DFT results

Within MACE-MPA-0 (machine-learned potential), a neutral Ge interstitial (Ge(i)) in GeSi2 (No. 53) (24-atom simulation cell, Si-rich chemical potentials) is found to have a formation enthalpy of 3.49 eV.
Se substituting for Br in Sc2S2BrI (Pmm2) (1 in 4) was studied in LDA, where its net magnetic moment of the simulation cell (spin only) equals 0.991 Bohr magnetons and its largest on-site spin moment equals 0.694 Bohr magnetons.
A neutral vacant Ga site (VGa) in Ga2TaSbO8 (No. 65) (24-atom host supercell, chemical potentials taken from the elemental phases) was studied in PBEsol, where its formation enthalpy equals 10.23 eV.
Within r²SCAN+D3(BJ), Ta5WMo4 (P4/mmm) is found to have a density of states N(E) averaged over approximately E_F ± 0.2 eV of 0.675 states/eV per atom.
A (10-10)-oriented surface of NiGaF6 (No. 148) (4.2 Å thick film) was studied in r²SCAN, where its EA equals 8.61 eV.
Within PBEsol, a slab cut parallel to the (100) plane of KAuBr3 (about 11 Å thick, orientation given in the ordered crystal's axes, with iodine in place of the outermost bromine) is found to have an EA of 4.92 eV.
Nb on the Hf site (NbHf) (site 2 of 4) in ordered HfS1.25Se0.75 (No. 156) (1/12 substitution) was studied in OFR2 (remark: doubtful: it includes the strain energy of another functional's geometry), where its substitutional energy equals 2.16 eV.
RuAl2 (No. 139) was studied in PBEsol+DMFT, where its largest long-lived d-shell local moment in the paramagnetic state equals 0.053 Bohr magnetons and its largest instantaneous d-shell magnetic moment equals 1.383 Bohr magnetons.
A (110)-oriented surface of Nb5Mn4Ru (No. 123) (8.6 Å thick film) was studied in HISS (remark: doubtful: it includes the strain energy of another functional's geometry), where its surface energy equals 3.41 J/m².
Within r²SCAN, a neutral Ga vacancy (site 2 of 3) in Ba2PdZn3Ga4 (P-4m2) (30-atom cell) is found to have an average nearest-neighbor outward relaxation at the defect site of 0.056 Å and a maximum host-atom displacement of 0.278 Å.
Within r²SCAN, the (001) surface of TaTi2O6 (P42/mnm) (17.9 Å film) is found to have a total magnetic moment per atom of 0.00 μB/atom.
A (110)-oriented surface of Mo5Ir4Rh (No. 123) (3.9 Å thick film) was studied in HSE06 (remark: doubtful: it includes the strain energy of another functional's geometry), where its surface energy equals 3.22 J/m².
Within MS-B86bl, a (101)-oriented surface of Hf2Ge (No. 140) (6.1 Å thick film) (remark: doubtful: it includes the strain energy of another functional's geometry) is found to have a surface energy of 2.09 J/m².
Within r²SCAN+rVV10, CuGa4 (P3121) is found to have a cell volume per atom of 16.4 Å³ per atom.
Within LDA, the (100) surface of MgYAl4 (Immm) (6.7 Å film) (remark: doubtful) is found to have a density of states N(E) averaged over approximately E_F ± 0.2 eV of 0.492 states/eV per atom.
Within HSE06, MgGaAlSeS2Te (P1) is found to have a Voigt–Reuss–Hill shear modulus of 21.05 GPa, a Hill-averaged Young's modulus of 53.70 GPa, a ΔE_mix vs. P1 MgGaAlSe3Te and P1 MgGaAlS3Te of 2.311 meV/atom, a Voigt-Reuss-Hill Poisson ratio ν_VRH of 0.275, a polycrystalline longitudinal sound velocity of 4.317 km s⁻¹ and a transverse acoustic velocity v_T in polycrystalline form of 2.404 km s⁻¹.